DFT results

CsHgLiS₂ in I-4m2 (in the unit cell of CsLiHgSe₂) was studied in LDA, where its theoretical E_g (direct) equals 1.078 eV.